r²SCAN run on added hydrogen atom in amorphous W36Si14N50, in one cell, at the highest saddle of the easiest endless path, with nearby atoms W 1.68, N 1.89, N 2.15 Å away (remark: a learned potential made the glass) finished: ν_imag of H, frozen host, lowest of three modes = 469 cm-1, median of the three hydrogen vibration frequencies in the frozen-host approximation = 1111 cm-1, ν_max of the three H modes (host fixed) = 1994 cm-1